First-principles data

Bi2CaO4 (space group Fdd2, No. 43), (010) face, t_film = 6.0 Å
functional: HISS+SOC
calculated smallest direct gap: 3.620 eV

Au3Sb2 (space group P21/c), neutral Sb interstitial, 30-atom cell, Sb-rich
functional: DFT (r2SCAN)
remark: doubtful: it includes the strain energy of another functional's geometry
formation energy: 1.87 eV

NbMoGe4 (space group C2/m), V substituting for Mo, 1 in 6
functional: hybrid DFT (HSE06)
density of states within about 0.4 eV of the Fermi level: 0.260 states/eV per atom

V2CdBr6 (space group C2/m), sheet, 2 layers
functional: HSE12
remark: not the ground state
calculated band gap: 3.95 eV